Calculated properties

| Compound | Symmetry | System | experiment | Functional | Remark | Result |
|---|---|---|---|---|---|---|
| t-Se | - | - | hole mass = 1.4 m_e (trigonal, density-of-states) | vdW-DF2 | - | orientationally averaged effective hole mass (harmonic average) 0.426 m_e |
| KMgCuO2 | P2/c | - | - | HLE16 | doubtful | orientationally averaged effective hole mass (harmonic average) 1.458 m_e |
| SnMg2O4 | #12 | - | - | mTASK | - | orientationally averaged effective hole mass (harmonic average) 2.572 m_e; median of the optical transition energies 12.57 eV |
| Fr2NiH4 | I4/mmm | - | - | DFT-r2SCAN | doubtful | orientationally averaged effective hole mass (harmonic average) 7.207 m_e |
| ordered Mo0.5W0.5O3 | #99 | - | - | DFT-r2SCAN | doubtful | orientationally averaged effective hole mass (harmonic average) 1.599 m_e |
| hexagonal SrNiO3 | P63/mmc | +1.5% uniaxial strain along [1-100] | - | DFT-PBEsol | doubtful | orientationally averaged effective hole mass (harmonic average) 3.319 m_e |
| P2O5 | #194 | - | - | SOGGA11 | - | orientationally averaged effective hole mass (harmonic average) 2.155 m_e |
| AlGaS2Te | Pmm2 | +3% shear strain between [100] and [001] | - | DFT-PBEsol | doubtful | orientationally averaged effective hole mass (harmonic average) 1.720 m_e |
| FeCaOTe | #63 | - | - | DFT-PBEsol | - | orientationally averaged effective hole mass (harmonic average) 1.940 m_e; maximum spin magnetic moment on a single atom 3.115 μ_B |
| GaTlZnSe2Te2 | #5 | same cell size and shape as ZnInGaSe2Te2 | - | TASK | - | orientationally averaged effective hole mass (harmonic average) 0.243 m_e |
| C14H18Ag2Cl4N2 | C2/m | - | - | TASK | doubtful | orientationally averaged effective hole mass (harmonic average) 7.124 m_e |
| TaRbP2O8 | #12 | +1.5% axial strain in the [001] direction | - | DFT-r2SCAN | doubtful | orientationally averaged effective hole mass (harmonic average) 3.627 m_e |